Computed values

At the DFT (r2SCAN) level, BaSm₂PdO₅ (space group P4/mbm) shows an E_f of -2.92 eV atom⁻¹.
According to DFT (PBE), the −2% strained Cl-Si(O)(O)-S-Si-OH dimer has a strain plus steric repulsion energy of 1.17 eV per dimer and an ionization energy of 4.94 eV.